First-principles data

## Ag3AuO2 [R-3m, No. 166]
MACE-MPA-0 (machine-learned potential) results
modulus of rigidity (Hill average): 5.52 GPa
aggregate Young's modulus Y (VRH): 16.12 GPa
elastic tensor component C11: 75.12 GPa
elastic tensor component C12: 67.77 GPa
elastic tensor component C13: 58.57 GPa
elastic tensor component C33: 89.08 GPa

## HfAuAl [P63/mmc, No. 194]
PET-MAD-S 1.6 (machine-learned potential) results
modulus of rigidity (Hill average): 67.55 GPa
aggregate Young's modulus Y (VRH): 172.9 GPa
relative energy vs. the F-43m polymorph: -73.04 meV/atom
ν_VRH: 0.280
polycrystalline longitudinal sound velocity: 4.200 km/s
S-wave velocity of the polycrystalline material: 2.323 km/s

## Ag2HgSnS2Se2 [Fmm2, No. 42]
GGA-PBEsol results
modulus of rigidity (Hill average): 14.24 GPa
aggregate Young's modulus Y (VRH): 39.45 GPa
ν_VRH: 0.385
polycrystalline longitudinal sound velocity: 3.518 km/s
S-wave velocity of the polycrystalline material: 1.522 km/s
elastic Debye temperature θ_D: 173.8 K

## Cr3SnGe2 [P6/mmm]
SevenNet-l3i5 (machine-learned potential) results
modulus of rigidity (Hill average): 57.64 GPa
aggregate Young's modulus Y (VRH): 152.4 GPa
elastic tensor component C11: 223.5 GPa
elastic tensor component C12: 108.7 GPa
elastic tensor component C13: 86.59 GPa
elastic tensor component C33: 278.9 GPa

## Al4SnSb [P4/mmm, No. 123]
MACE-MPA-0 (machine-learned potential) results
modulus of rigidity (Hill average): 7.55 GPa
aggregate Young's modulus Y (VRH): 21.37 GPa
elastic tensor component C11: 46.90 GPa
elastic tensor component C12: 42.19 GPa
elastic tensor component C13: 35.89 GPa
elastic tensor component C33: 61.11 GPa

## BaSrSn [F-43m, No. 216]
GGA-PBEsol results
modulus of rigidity (Hill average): 11.88 GPa
aggregate Young's modulus Y (VRH): 30.63 GPa
elastic tensor component C11: 46.39 GPa
elastic tensor component C12: 13.04 GPa
elastic tensor component C44: 9.45 GPa

## Ga3BP4 [R3m]
GFN1-xTB (tight binding) results
modulus of rigidity (Hill average): 40.21 GPa
aggregate Young's modulus Y (VRH): 103.8 GPa
elastic tensor component C11: 132.3 GPa
elastic tensor component C12: 62.44 GPa
elastic tensor component C13: 46.20 GPa
elastic tensor component C33: 174.2 GPa

## Ba2O2Te [C2/m]
MACE-MPA-0 (machine-learned potential) results
modulus of rigidity (Hill average): 22.64 GPa
aggregate Young's modulus Y (VRH): 58.33 GPa
ν_VRH: 0.288
polycrystalline longitudinal sound velocity: 3.739 km/s
S-wave velocity of the polycrystalline material: 2.039 km/s
elastic Debye temperature θ_D: 227.1 K

## TaSi3CGe3 [Pmm2, No. 25]
PET-MAD-S 1.6 (machine-learned potential) results
modulus of rigidity (Hill average): 36.49 GPa
aggregate Young's modulus Y (VRH): 97.77 GPa
ν_VRH: 0.340
polycrystalline longitudinal sound velocity: 5.272 km/s
S-wave velocity of the polycrystalline material: 2.598 km/s
elastic Debye temperature θ_D: 325.4 K

## FeCuS [P4/nmm]
GGA-PBEsol results
modulus of rigidity (Hill average): 32.73 GPa
aggregate Young's modulus Y (VRH): 85.37 GPa
elastic tensor component C11: 248.6 GPa
elastic tensor component C12: 45.31 GPa
elastic tensor component C13: 31.24 GPa
elastic tensor component C33: 67.07 GPa

## Ca6CuAu2Bi3 [Immm, No. 71]
PET-OMat-S (machine-learned potential) results
modulus of rigidity (Hill average): 21.11 GPa
aggregate Young's modulus Y (VRH): 53.33 GPa
highest Γ-point phonon frequency of the simulation cell: 180.3 1/cm
mixing enthalpy with respect to Fm-3m Ca2AuBi and Fm-3m Ca2CuBi: 0.323 meV/atom
ν_VRH: 0.263
polycrystalline longitudinal sound velocity: 3.145 km/s

## Al2CO [I-42d]
PET-OMat-S (machine-learned potential) results
modulus of rigidity (Hill average): 82.37 GPa
aggregate Young's modulus Y (VRH): 208.6 GPa
relative energy vs. the R-3m polymorph: -1.85 meV/atom
ν_VRH: 0.266

## CsYCdI6 [P312, No. 149]
PET-OMAD-S+D3(BJ) (machine-learned potential) results
remark: doubtful: it relaxed to a cell whose proportions differ from the given one's by over 8%
modulus of rigidity (Hill average): 3.26 GPa
aggregate Young's modulus Y (VRH): 9.12 GPa
elastic tensor component C11: 28.74 GPa
elastic tensor component C12: 17.28 GPa
elastic tensor component C13: 10.52 GPa
elastic tensor component C33: 14.14 GPa

## GaBAsSb [Cc, No. 9]
PET-OMAD-S (machine-learned potential) results
modulus of rigidity (Hill average): 51.19 GPa
aggregate Young's modulus Y (VRH): 127.0 GPa
ν_VRH: 0.240
calculated Vickers hardness (empirical relation): 7.730 GPa
polycrystalline longitudinal sound velocity: 5.083 km/s
S-wave velocity of the polycrystalline material: 2.972 km/s

## InAlSe3 [R3c, No. 161]
PET-OMAD-S (machine-learned potential) results
modulus of rigidity (Hill average): 27.40 GPa
aggregate Young's modulus Y (VRH): 72.67 GPa
elastic tensor component C11: 116.8 GPa
elastic tensor component C12: 58.56 GPa
elastic tensor component C13: 43.09 GPa
elastic tensor component C33: 106.2 GPa

## SrGeBr [R-3m, No. 166]
GGA-PBEsol results
modulus of rigidity (Hill average): 11.72 GPa
aggregate Young's modulus Y (VRH): 30.39 GPa
ν_VRH: 0.297
polycrystalline longitudinal sound velocity: 3.041 km/s
S-wave velocity of the polycrystalline material: 1.634 km/s
elastic Debye temperature θ_D: 174.2 K